Computed values

SiC (P63mc), As on Si's site at the C core of the Frank partial of vacancy type, 4H polytype, Burgers vector 1/4[0001], line along ⟨11-20⟩, fault plane (0001), lowest core structure found, one defect per 12.3 Å of line by HSE06 on r2SCAN geometries (remark: not checked against measurements) => equilibrium charge state q at the dislocation core for EF = E_VBM + Eg/2 1 e, lowest-formation-energy charge state in the bulk crystal, EF at midgap 1 e, Fermi level above the bulk VBM at which the defect at the core changes between charge states +1 and 0 1.84 eV